formula, symmetry, system, functional, remark, result
rutile tungsten dioxide, -, -, PBEsol, doubtful, DOS within ~0.2 eV of E_F 0.252 states/eV per atom
tetragonal WMoNi2, "P4/mmm, no. 123", "Fe-on-W substitution, 1 in 8", r2SCAN, doubtful, total magnetic moment per cell 5.732 Bohr magnetons